Simulation summary

Y2(CO3)2(SO4) [P21212] by r2SCAN meta-GGA => density 3.16 g/cm^3, energy above the lowest-energy combination of other phases 43 meV per atom, cohesive energy per atom 6.00 eV atom⁻¹
LiV2O5F [Cm] by r²SCAN+rVV10 => density 3.56 g/cm^3, energy above the lowest-energy combination of other phases 27 meV per atom, cohesive energy per atom 5.59 eV atom⁻¹
CaCdZn4 [P-6m2] by r2SCAN meta-GGA => density 6.22 g/cm^3, energy above the lowest-energy combination of other phases 49 meV per atom, cohesive energy per atom 1.72 eV atom⁻¹, total DOS at the Fermi energy 0.31 per eV per atom
barium platinum iodide Ba2Pt2I [P63/mmc] by r²SCAN+rVV10 => density 7.94 g/cm^3, energy above the lowest-energy combination of other phases -9 meV per atom, cohesive energy per atom 4.88 eV atom⁻¹, total DOS at the Fermi energy 0.63 per eV per atom
Ba-Mg-Hg compound Ba2Mg2Hg [I4/mmm] by r2SCAN meta-GGA => density 4.60 g/cm^3, energy above the lowest-energy combination of other phases 167 meV per atom, cohesive energy per atom 1.72 eV atom⁻¹, total DOS at the Fermi energy 0.86 per eV per atom
NaSnBr3 [Cm] by r²SCAN+rVV10 => density 3.91 g/cm^3, energy above the lowest-energy combination of other phases 40 meV per atom, cohesive energy per atom 2.99 eV atom⁻¹
scandium technetium carbide ScTc3C [Pm-3m] by r2SCAN meta-GGA => density 8.30 g/cm^3, cohesive energy per atom 6.20 eV atom⁻¹, total DOS at the Fermi energy 0.624 per eV per atom
alpha-gallium germanium telluride by r²SCAN+rVV10 => density 5.39 g/cm^3 [lab value: density 5.46 g/cm³ (rhombohedral, calculated from lattice parameters, X-ray)]
zircon-type lanthanum vanadate by r2SCAN meta-GGA => density 4.62 g/cm^3, cohesive energy per atom 6.61 eV atom⁻¹
Hg-Tl compound Hg2Tl [P6222] by r2SCAN meta-GGA => density 12.08 g/cm^3, energy above the lowest-energy combination of other phases 10 meV per atom, cohesive energy per atom 1.02 eV atom⁻¹, total DOS at the Fermi energy 0.35 per eV per atom
Lu-Sc-Rh compound LuSc5Rh4 [P4/mmm] by r2SCAN meta-GGA => density 7.20 g/cm^3, energy above the lowest-energy combination of other phases 51 meV per atom, cohesive energy per atom 5.44 eV atom⁻¹, total DOS at the Fermi energy 0.66 per eV per atom
ErAlWO6 [P312] by r2SCAN meta-GGA => density 7.58 g/cm^3, energy above the lowest-energy combination of other phases 28 meV per atom
lanthanum beryllium oxide La2BeO4 [P21/c] by r2SCAN meta-GGA => density 6.53 g/cm^3, energy above the lowest-energy combination of other phases 16 meV per atom, cohesive energy per atom 6.75 eV atom⁻¹
sodium thallium tantalum selenide Na2TlTaSe4 [I-42m] by r²SCAN+rVV10 => density 5.72 g/cm^3, cohesive energy per atom 3.96 eV atom⁻¹
rhenium indium phosphide ReIn3P2 [P-6m2] by r²SCAN+rVV10 => density 7.85 g/cm^3, energy above the lowest-energy combination of other phases 80 meV per atom, cohesive energy per atom 4.02 eV atom⁻¹, total DOS at the Fermi energy 0.30 per eV per atom
iron gold selenide FeAuSe2 [I-42d] by r2SCAN meta-GGA => density 7.25 g/cm^3, cohesive energy per atom 3.47 eV atom⁻¹
Rb3AsSe4 [R3c] by r2SCAN meta-GGA => density 3.79 g/cm^3, energy above the lowest-energy combination of other phases 25 meV per atom, cohesive energy per atom 2.87 eV atom⁻¹
Tl2Se3Cl2 [C2] by r²SCAN+rVV10 => density 5.75 g/cm^3, cohesive energy per atom 2.87 eV atom⁻¹
cesium gallium oxide CsGaO2 [P-62c] by r2SCAN meta-GGA => density 4.39 g/cm^3, cohesive energy per atom 4.29 eV atom⁻¹
La-Pd-Ga compound LaPd3Ga2 [P6/mmm] by r2SCAN meta-GGA => density 9.04 g/cm^3, cohesive energy per atom 4.49 eV atom⁻¹, total DOS at the Fermi energy 0.458 per eV per atom
GaAlN2 [P3m1] by r²SCAN+rVV10 => density 4.77 g/cm^3, energy above the lowest-energy combination of other phases 8 meV per atom, cohesive energy per atom 5.28 eV atom⁻¹
Mn2GaAl [I4/mmm] by r2SCAN meta-GGA => density 6.13 g/cm^3, energy above the lowest-energy combination of other phases -1 meV per atom, cohesive energy per atom 3.50 eV atom⁻¹, total DOS at the Fermi energy 0.34 per eV per atom
Li-Ru-In compound Li2RuIn [F-43m] by r2SCAN meta-GGA => density 6.20 g/cm^3, energy above the lowest-energy combination of other phases 233 meV per atom, cohesive energy per atom 3.00 eV atom⁻¹, total DOS at the Fermi energy 0.47 per eV per atom
hafnium titanate [Cmm2] by r2SCAN meta-GGA => density 6.93 g/cm^3, energy above the lowest-energy combination of other phases 54 meV per atom, cohesive energy per atom 7.24 eV atom⁻¹ [lab value: HfTiO4 (Pbcn): density 7.21 g/cm³]
lead formate [Fmm2] by r2SCAN meta-GGA => density 3.65 g/cm^3, cohesive energy per atom 4.76 eV atom⁻¹
CsBeF3 [Cmc21] by r2SCAN meta-GGA => density 3.61 g/cm^3, energy above the lowest-energy combination of other phases -1 meV per atom, cohesive energy per atom 4.81 eV atom⁻¹
Ni-Cu-Sn compound NiCuSn2 [P63/mmc] by r2SCAN meta-GGA => density 8.14 g/cm^3, energy above the lowest-energy combination of other phases 20 meV per atom, cohesive energy per atom 3.86 eV atom⁻¹, total DOS at the Fermi energy 0.31 per eV per atom
RbSeO2F [Pc] by r2SCAN meta-GGA => density 3.89 g/cm^3, energy above the lowest-energy combination of other phases 6 meV per atom, cohesive energy per atom 3.62 eV atom⁻¹
boron nitride [P63/mmc] by r2SCAN meta-GGA => density 2.21 g/cm^3, energy above the lowest-energy combination of other phases -1241 meV per atom, cohesive energy per atom 6.87 eV atom⁻¹ [lab value: density 2.27 g/cm³ (h-BN), cohesive energy 6.6 eV per atom (hexagonal)]
Al3B4 [Immm] by r2SCAN meta-GGA => density 3.16 g/cm^3, cohesive energy per atom 5.02 eV atom⁻¹, total DOS at the Fermi energy 0.151 per eV per atom
SrCaHg2 [Fm-3m] by DFT (PBEsol) => density 7.85 g/cm^3, total DOS at the Fermi energy 0.63 per eV per atom
sodium gold arsenide Na2AuAs [Cmcm] by r²SCAN+rVV10 => density 6.01 g/cm^3, energy above the lowest-energy combination of other phases -80 meV per atom, cohesive energy per atom 2.84 eV atom⁻¹